| Formula | Symmetry | Theory | Electron effective mass [electron masses] |
|---|---|---|---|
| CsGeTeS2 | P1 | hybrid DFT (HSE06) | 0.67 |